With r2SCAN+D3(BJ)-ATM, we obtain for a sheet of Al2InGaTeSe3 (Cm) (4 layers) (remark: doubtful) an electron affinity of 4.65 eV.

With DFT-HSE06, we obtain for a sheet of InGaSSe (R3m) (1 layer) (remark: doubtful) an electron affinity of 3.56 eV.

With HSE06@PBE, we obtain for a sheet of ordered InSe0.5S0.5 (R3m) (1 ML) (remark: doubtful) an electron affinity of 4.28 eV.

Calculations on the (010) Ba2BiTaO6 surface (C2/m) (film thickness 6.0 Å) with AM05 yield an electron affinity of 1.75 eV.